Calculated properties

hexagonal Ti2TaC2N (space group #194), Cu as a dilute alloying solute by DFT-r2SCAN -> heat of solution of Cu 2.82 eV, heat of solution of Cu at saturation 2.82 eV, change of volume by one atom of Cu 0.7 Å³, excess of the heat at saturation over that from the element 0.00 eV
hexagonal Zr4C3Bi (space group #194), Cu as a dilute alloying solute by DFT-r2SCAN -> heat of solution of Cu -0.46 eV, heat of solution of Cu at saturation -0.43 eV, change of volume by one atom of Cu -4.6 Å³, excess of the heat at saturation over that from the element 0.03 eV
rhombohedral TaW2Mo2 (space group #166), Cu as a dilute alloying solute by DFT-r2SCAN -> heat of solution of Cu 1.50 eV, heat of solution of Cu at saturation 1.50 eV, change of volume by one atom of Cu -4.7 Å³, excess of the heat at saturation over that from the element 0.00 eV
monoclinic ScZr4N (space group #15), Cu as a dilute alloying solute by DFT-r2SCAN -> heat of solution of Cu 0.54 eV, heat of solution of Cu at saturation 1.07 eV, change of volume by one atom of Cu -10.0 Å³, excess of the heat at saturation over that from the element 0.53 eV
C40 TaSi2, Cu as a dilute alloying solute by DFT-r2SCAN -> heat of solution of Cu 0.56 eV, heat of solution of Cu at saturation 0.71 eV, change of volume by one atom of Cu 1.1 Å³, excess of the heat at saturation over that from the element 0.15 eV
orthorhombic MnFeCo6 (space group #38), Cu as a dilute alloying solute by DFT-r2SCAN -> heat of solution of Cu 0.32 eV, heat of solution of Cu at saturation 0.32 eV, change of volume by one atom of Cu -0.1 Å³, excess of the heat at saturation over that from the element 0.00 eV
tetragonal FeCo2 (space group #123), Cu as a dilute alloying solute by DFT-r2SCAN -> heat of solution of Cu 0.23 eV, heat of solution of Cu at saturation 0.23 eV, change of volume by one atom of Cu 0.4 Å³, excess of the heat at saturation over that from the element 0.00 eV
Hf14Ru20Ga11 (space group I4/m), dilute Cu solute by DFT-r2SCAN -> heat of solution of Cu 1.03 eV, heat of solution of Cu at saturation 1.03 eV, change of volume by one atom of Cu -3.1 Å³, excess of the heat at saturation over that from the element 0.00 eV
V5B6 (space group Cmmm), dilute Cu solute by DFT-r2SCAN -> heat of solution of Cu 1.97 eV, heat of solution of Cu at saturation 1.97 eV, change of volume by one atom of Cu 0.2 Å³
orthorhombic MnB4 (space group #58), Cu as a dilute alloying solute by DFT-r2SCAN -> heat of solution of Cu 2.45 eV, heat of solution of Cu at saturation 2.45 eV, change of volume by one atom of Cu 7.0 Å³, excess of the heat at saturation over that from the element 0.00 eV
tetragonal Nb4WSi3 (space group #140), Cu as a dilute alloying solute by DFT-r2SCAN -> heat of solution of Cu 0.79 eV, heat of solution of Cu at saturation 0.96 eV, change of volume by one atom of Cu 0.1 Å³, excess of the heat at saturation over that from the element 0.16 eV
orthorhombic Zr5N6 (space group #63), Cu as a dilute alloying solute by DFT-r2SCAN -> heat of solution of Cu 0.97 eV, heat of solution of Cu at saturation 0.97 eV, change of volume by one atom of Cu 1.2 Å³, excess of the heat at saturation over that from the element 0.00 eV
rhombohedral Hf2Ta4C5 (space group #166), Cu as a dilute alloying solute by DFT-r2SCAN -> heat of solution of Cu 2.08 eV, heat of solution of Cu at saturation 2.08 eV, change of volume by one atom of Cu 9.0 Å³, excess of the heat at saturation over that from the element 0.00 eV
orthorhombic Hf3CN2 (space group #71), Cu as a dilute alloying solute by DFT-r2SCAN -> heat of solution of Cu 1.75 eV, heat of solution of Cu at saturation 1.75 eV, change of volume by one atom of Cu -0.2 Å³, excess of the heat at saturation over that from the element 0.00 eV